* NiFe, (001)-cut slab, about 9 Å thick ({10-10} on the underlying hexagonal axes), with Cu for the outermost Fe: PBEsol net magnetic moment μ 0.90 μB/atom